DFT results

Crystal, Case, Method, Remark, +1/0 CTL relative to the GaN VBM [eV], +1/-1 CTL relative to the GaN VBM [eV], 0/-1 CTL relative to the GaN VBM [eV]
complex of one nitrogen vacancy and 2 hydrogen atoms near the interface of Si3N4 on the polar surfaces of GaN, "in the GaN, 1.4 Å away from interface 1 with Si3N4, gallium face (0001)", DFT (r2SCAN), one site in one model; one charge is only metastable; its depth differs with its charge; the same calculation in HSE06 missed its lab check, 2.89, 2.83, 2.77